* CH2-bridged OSG (SiCOH) with CH2 at 25% of the bridging sites (modeled as Si32C16O48H32), one Xe atom, site of lowest insertion energy in one supercell, nearest atom of the unperturbed glass 2.72 Å from its center, tightest contact Xe–H 2.89 Å: r2SCAN+rVV10 (remark: not checked against measurements; the glass is a bond-switching model) dissolution energy (referenced to the free gas, negative if favorable) -0.20 eV, change in zero-point energy on dissolution 0.01 eV
* Al1 Sc1 in Pm-3m, no. 221, Cl bound to the Al vacancy, Cl with 1 Al and 4 Sc neighbors, incl. Al vacancy formation, μ_Cl from HCl with H2 as product, μ_Al from pure Al: PBEsol on rescaled r2SCAN geometries (remark: not checked against measurements) solution energy E_sol excluding zero-point energy 1.12 eV, impurity solution energy after r2SCAN zero-point correction 1.12 eV
* hafnium in P6_3/mmc, no. 194, substitutional Ru: RPBE on r2SCAN geometries (remark: not checked against measurements) solution energy of Ru relative to bulk Ru 0.08 eV
* Al atom dissolved interstitially in amorphous Ta40W35Si25, starting positions at the largest voids, after relaxation, mean over sites: RPBE on r2SCAN geometries (remark: not checked against measurements; a learned potential made the glass; the glass settled further at some sites) solution energy referenced to bulk Al 0.62 eV
* titanium mononitride in Fm-3m, no. 225, Co interstitial: PBEsol on r2SCAN geometries (remark: not checked against measurements) solution energy of Co relative to bulk Co 5.92 eV
* Al3Sc in Pm-3m, interstitial C, most stable site, C next to 4 Al and 2 Sc, C taken from diamond: RPBE on rescaled r2SCAN geometries (remark: not checked against measurements) solution energy E_sol excluding zero-point energy 0.96 eV
* reduced-density amorphous SiO2, one triplet O2 molecule, lowest-energy site in one cell, centered 3.13 Å from the nearest atom of the pristine glass, shortest O–O contact 3.13 Å: rev-vdW-DF2 on r2SCAN+rVV10 geometries (remark: not checked against measurements; the glass is a bond-switching model; the search can miss sites where the gas takes an electron or reacts) dissolution energy (referenced to the free gas, negative if favorable) -0.22 eV
* copper in Fm-3m, no. 225, Cl interstitial, lowest-energy site, Cl coordinated by 6 Cu, relative to gas-phase Cl2: RPBE on rescaled r2SCAN geometries (remark: not checked against measurements; the small cell strains the interstitial, raising its energy) solution energy E_sol excluding zero-point energy 3.95 eV, impurity solution energy after r2SCAN zero-point correction 3.98 eV
* Si27C18O45H54 model of organosilicate glass (SiCOH) with a methyl-to-silicon ratio of 2:3, one He atom, site of lowest insertion energy in one supercell, nearest atom of the unperturbed glass 2.35 Å from its center, tightest contact He–H 2.47 Å: PBE0-D3(BJ) on r2SCAN+rVV10 geometries (remark: not checked against measurements; the glass is a bond-switching model) dissolution energy (referenced to the free gas, negative if favorable) -0.04 eV
* iridium dioxide in P4_2/mnm, no. 136, substitutional Cu impurity at the O site, element-rich limits at μi = μi(pure element) or where a vacancy formation energy reaches zero, other compounds neglected: PBEsol on r2SCAN geometries (remark: not checked against measurements; a structure wasn't relaxed in its final electronic state) solution energy of Cu under Ir-rich conditions, relative to bulk Cu 3.63 eV, solution energy of Cu under O-rich conditions, relative to bulk Cu 4.96 eV
* metallic rhodium in Fm-3m, no. 225, N bound to a monovacancy, relative to the vacancy-free host, N adjacent to 5 Rh, NH3 as N source and H2 as by-product: DFT-r2SCAN (remark: not checked against measurements) solution energy E_sol excluding zero-point energy 3.65 eV, dissolution energy including zero-point vibrational energy 3.23 eV
* titanium disilicide in Fddd, no. 70, substitutional In impurity at the Ti site: RPBE on r2SCAN geometries (remark: not checked against measurements) solution energy of In relative to bulk In and bulk Ti 4.25 eV